Computed values

Within r2SCAN meta-GGA, the (001) surface of spinel MgMn₂O₄ [I4₁/amd] (a different cut) (remark: may be polar) is found to have a surface energy per unit area of 1.13 J/m².
CaHg₂Cl₆ [P4₂/mnm] was studied in r2SCAN+rVV10, where its E_form equals -1.44 eV atom⁻¹.
Within r2SCAN+rVV10, without spin-orbit coupling, averaged at 300 K, over all directions, Sr₂Mn₂OF₆ [Fd3̄m] is found to have an average hole effective mass of 4.30 m_e.
Within the study of doping limits (r2SCAN, against HSE06's band edges), delafossite CuInO₂ [R3̄m] is found to have a p-type pinning level E_pin − E_VBM of -0.41 eV and a CBM energy minus n-type Fermi-level pinning energy of -0.22 eV.